Computed values

According to DFT-r2SCAN, Ca₅AuSi₂ in I4/mcm, no. 140 has a formation energy per atom of -0.59 eV per atom.
According to r²SCAN+U, SrAcNiO₄ in I4mm, no. 107 has a saturation magnetization of 0.12 T and a spin polarization P at the Fermi energy of 100 %.
According to r²SCAN+rVV10 shifted to the HSE06 gap, C₁₀H₁₃NO₅ in P-1, no. 2 has a lowest photon energy with direct absorption coefficient α_dir ≥ 1 μm⁻¹ of 3.49 eV, a computed onset energy in excess of the band gap Eg of 0.10 eV, a lowest photon energy with direct absorption coefficient α_dir ≥ 10 μm⁻¹ of 3.68 eV, a direct-transition absorption coefficient α(589 nm) of 0.00 per μm and an ideal solar cell efficiency for a 0.5 μm thick absorber with direct absorption only of 1.2 %.
At the r²SCAN+rVV10 shifted to the HSE06 gap level, C8H20Br4N2Pb in P21/c shows a refractive index (589 nm, nearly ⊥ bc plane) of 1.86, a n at 589 nm along the indicatrix axis 5° from the crystallographic c axis of 1.94 and a refractive index nb at 589 nm of 1.94.
According to DFT-r2SCAN, Y₅Rh₄Ga in P4/mmm, no. 123 has a plasma frequency of 3.84 eV, a Fermi-surface rms average of vF of 4.97 ×10⁵ m/s, a ρ0λ product of 18.3 ×10⁻¹⁶ Ω m², a plasma frequency along the direction where it is lowest of 3.76 eV, an ωp,max of 3.98 eV and an electrical resistivity times electron mean free path (ρ·λ) for transport along the best axis of 17.9 ×10⁻¹⁶ Ω m².
According to r²SCAN+rVV10, NHS₂O₄F₂ in P2₁, no. 4 has a nearest-neighbour bond length d(N–H) of 1.03 Å, a nearest-neighbour bond length d(S–O) of 1.41 Å and a nearest-neighbour bond length d(S–F) of 1.55 Å.
According to r²SCAN + spin-orbit coupling, Rb₃AuSe₂ in R-3c, no. 167 has a SOC-induced valence-band spin splitting of 0.00 meV, a spin-splitting parameter α of the valence band of 0.00 eV Å, a CB spin splitting of 0.00 meV and a conduction-band spin-splitting coefficient α of 0.00 eV Å.
At the r²SCAN+rVV10 level, KLiIBr in P3m1, no. 156 shows a splitting of the top two valence bands of 0.00 eV.
At the DFT-r2SCAN level, MgHf in P-3m1, no. 164 shows an electronic density of states at the Fermi level N(EF) of 0.54 per eV per atom.
At the DFT-r2SCAN level, LuRh₃B₂ in P6/mmm, no. 191 shows a width of the hyperbolic region of 0.00 eV and a mean interband ε″ (800–2500 nm) of 31.
At the DFT-r2SCAN level, YCoAl₄ in Cmcm, no. 63 shows an avg. Bader charge (Y) of 1.53 e, an avg. Bader charge (Co) of -3.94 e and an avg. Bader charge (Al) of 0.60 e.
According to r²SCAN+rVV10, C₅H₉NO₃ in P2₁/c, no. 14 has a formation energy per atom of -0.47 eV per atom.